Formula & System & Functional & Remark & Electric quadrupole coupling constant C_Q of the O-17 nucleus [MHz] \\
\hline
amorphous InGaZnO4 (cooled at 3 K/ps) & O atom (bonded to 2 In and 1 Ga; 3.07 Å from the defect) at interstitial H (charge +1; as a hydroxyl; nearest metals In at 2.5 Å, In at 2.7 Å, In at 2.7 Å, Zn at 2.7 Å and Ga at 2.7 Å) & LAK on r2SCAN geometries & such values missed their lab check; a learned potential made the glass & 4.39 \\